NbSbO5 (Cc, no. 9) by DFT-PBEsol => shear modulus 73 GPa, Young's modulus 184 GPa
PbGe6O14 (C2/m) by r2SCAN+rVV10 => shear modulus 127 GPa, Young's modulus 323 GPa
iron aluminum silicide Fe6AlSi (Fm-3m, no. 225) by DFT (r2SCAN) => shear modulus 71 GPa, Young's modulus 186 GPa
AgV2O6 (Pbcn) by r2SCAN+U => shear modulus 53 GPa, Young's modulus 139 GPa
LiGeO2F (P2_1/m, no. 11) by r2SCAN+rVV10 => shear modulus 100 GPa, Young's modulus 249 GPa
ScSbO4 (I41/a) by r2SCAN+rVV10 => shear modulus 104 GPa, Young's modulus 265 GPa
Zn7MgGe4O16 (P2, no. 3) by DFT (r2SCAN) => shear modulus 80 GPa, Young's modulus 210 GPa
Th3Be2GaSi4 (P-3m1) by DFT (r2SCAN) => shear modulus 58 GPa, Young's modulus 147 GPa
SnBe2SiAs4 (P222_1, no. 17) by r2SCAN+rVV10 => shear modulus 53 GPa, Young's modulus 130 GPa
lanthanum copper nitride La2CuN2 (I4/mmm, no. 139) by DFT (r2SCAN) => shear modulus 60 GPa, Young's modulus 153 GPa
iridium telluride IrTe3 (Im-3, no. 204) by r2SCAN+rVV10 => shear modulus 8 GPa, Young's modulus 24 GPa
NaCaMgCo2Ge2 (P4/nmm) by r2SCAN+rVV10 => shear modulus 26 GPa, Young's modulus 60 GPa